Computed values

formula  symmetry  system  functional  result
tetragonal Ti₄SnSb  I4mm, #107  -  DFT-r2SCAN  formation enthalpy -0.45 eV/atom
tetragonal LiGa₃As₂Se₂  P4̄m2, #115  -  r2SCAN+rVV10  weighted surface energy of the Wulff shape 0.71 J m-2; flatness of the Wulff construction 1.53; elongation of the equilibrium morphology 1; particle sphericity from the Wulff construction 0.904; formation energy of a 5 nm nanoparticle -0.595 eV/atom
rhombohedral Ag₂HfBr₆ (101̄1) surface  R3̄, #148  -  r2SCAN+D4  γ_surf 0.17 J m-2
Pd3InC  Pm-3m  -  DFT-r2SCAN  average volume per atom 14.5 Å^3/atom
tetragonal Ti₃Re₂Sn  P4/mmm, #123  -  DFT-r2SCAN  formation enthalpy -0.44 eV/atom
Ba6TiNb4O18  R-3m  no spin  DFT-r2SCAN  ρ 6.22 g/cm3; crystal binding energy relative to isolated atoms 6.46 eV/atom
ZrMoMn  Cmcm  (010) surface  DFT-r2SCAN  γ_surf 2.28 J m-2
monoclinic Sn₃SbTe₆  P2₁/m, #11  -  r2SCAN+rVV10  magnetization M 0.00 μB/atom